DFT results

| Crystal | Symmetry | System | Functional | Remark | Spin density integrated over the atom's Voronoi cell [electrons] |
|---|---|---|---|---|---|
| alpha-Ge | - | (C_Ge–V_Ge) defect complex, at the measured lattice, charge -3, spin 1/2, about Cs symmetry, nucleus: C with 3 Ge at 1.99 to 2.00 Å, part of the defect and with the most spin | r2SCAN on HSE06 geometries | - | 0.570 |
| zinc-blende GaP | F-43m, no. 216 | (Si_Ga–V_P) defect complex, charge -1, spin 1/2, about C1 symmetry, nucleus: P with 4 Ga at 2.35 to 2.39 Å, 2.39 Å from the atom with the most spin | PBEsol on HSE06 geometries | a lower, rearranged state exists | 0.058 |